Computed values

Compound  Method  Remark  d(O_ads–Ti_surf), shortest [angstrom]  d(Si_ads–Ti_surf), shortest [angstrom]  Minimum Si-Si bond length between adsorbate and surface [angstrom]  Internal C-C bond length of the adsorbate [angstrom]  d(C–O) in the adsorbate [angstrom]  d(O–Si) in the adsorbate [angstrom]
adsorbed SiOCH(CH3)2 on Si/Ti-terminated Ti5Si3(0001)  rev-vdW-DF2  the program warned about an electronic state  2.08  2.41  2.82  1.52  1.47  1.74